Calculated properties

amorphous phase of Mo60Si15N25, melt-quench model | GGA-PBEsol (remark: a learned potential made the glass) | typical spacing between each silicon atom and the closest other silicon atom 2.63 Å | typical distance from Si to its nearest N neighbor 2.99 Å | typical distance from Si to its nearest Mo neighbor 2.48 Å | typical spacing between each nitrogen atom and the closest other nitrogen atom 2.74 Å | typical distance from N to its nearest Mo neighbor 2.02 Å | typical spacing between each molybdenum atom and the closest other molybdenum atom 2.67 Å
amorphous Pd2Si, melt-quenched | GGA-PBEsol (remark: a learned potential made the glass) | typical spacing between each silicon atom and the closest other silicon atom 3.10 Å | typical distance from Si to its nearest Pd neighbor 2.37 Å | typical spacing between each palladium atom and the closest other palladium atom 2.75 Å
ditantalum nitride (space group P-3m1, trigonal), randomly distributed substitutional Si on Ta sites, 12.1 defects per 100 lattice sites, i.e. 18% of the Ta sublattice | GGA-PBEsol (remark: the lattice partly rebuilt itself on relaxing; a cell changed shape, which a film might not allow) | typical Si–Si NN distance 2.69 Å | typical nearest-neighbor distance from Si to N 2.10 Å | typical nearest-neighbor distance from Si to Ta 2.59 Å | typical N–N NN distance 2.87 Å | typical nearest-neighbor distance from N to Ta 2.12 Å | typical Ta–Ta NN distance 2.91 Å
iridium (space group Fm-3m, cubic), randomly distributed substitutional Si on Ir sites, concentration of 5.8 per 100 host sites | GGA-PBEsol | typical Si–Si NN distance 3.50 Å | typical nearest-neighbor distance from Si to Ir 2.60 Å | typical Ir–Ir NN distance 2.68 Å
copper (space group Fm-3m, cubic), randomly distributed substitutional Si on Cu sites, concentration of 5.8 per 100 host sites | GGA-PBEsol | typical Si–Si NN distance 3.32 Å | typical nearest-neighbor distance from Si to Cu 2.47 Å | typical Cu–Cu NN distance 2.51 Å
scandium monosilicide (space group Cmcm, orthorhombic), random distribution of silicon vacancies, 6.2 defects per 100 lattice sites, i.e. 12% of the Si sublattice | GGA-PBEsol | typical Si–Si NN distance 2.42 Å | typical nearest-neighbor distance from Si to Sc 2.72 Å | typical Sc–Sc NN distance 3.28 Å
pentatitanium trisilicide (space group P6_3/mcm, hexagonal), random distribution of titanium vacancies, 6.2 defects per 100 lattice sites, i.e. 10% of the Ti sublattice | GGA-PBEsol | typical Si–Si NN distance 2.91 Å | typical nearest-neighbor distance from Si to Ti 2.53 Å | typical Ti–Ti NN distance 3.01 Å
pentatungsten trisilicide (space group I4/mcm, tetragonal), random distribution of tungsten vacancies, 6.2 defects per 100 lattice sites, i.e. 10% of the W sublattice | GGA-PBEsol | typical Si–Si NN distance 3.14 Å | typical nearest-neighbor distance from Si to W 2.50 Å | typical W–W NN distance 2.69 Å
tungsten (space group Im-3m, cubic), randomly distributed substitutional Si on W sites, concentration of 3.0 per 100 host sites | GGA-PBEsol | typical Si–Si NN distance 5.32 Å | typical nearest-neighbor distance from Si to W 2.71 Å | typical W–W NN distance 2.71 Å
TaN (space group Fm-3m), randomly placed Si atoms on Ta sites, 5.8 per 100 lattice sites, or 12% of the Ta sites | GGA-PBEsol (remark: the perfect host distorts too; many defects may have changed form on relaxing) | typical Si–Si NN distance 2.87 Å | typical nearest-neighbor distance from Si to Ta 2.91 Å | typical nearest-neighbor distance from Si to N 1.77 Å | typical Ta–Ta NN distance 2.84 Å | typical nearest-neighbor distance from Ta to N 2.16 Å | typical N–N NN distance 2.76 Å
Ru2Si (space group Pnma, orthorhombic), randomly distributed substitutional Si on Ru sites, 6.2 defects per 100 lattice sites, i.e. 9% of the Ru sublattice | GGA-PBEsol | typical Si–Si NN distance 2.75 Å | typical nearest-neighbor distance from Si to Ru 2.39 Å | typical Ru–Ru NN distance 2.69 Å
Mo3Si (space group Pm-3n), randomly placed Mo vacancies, 3.1 per 100 lattice sites, or 4% of the Mo sites | GGA-PBEsol | typical Si–Si NN distance 4.14 Å | typical nearest-neighbor distance from Si to Mo 2.64 Å | typical Mo–Mo NN distance 2.41 Å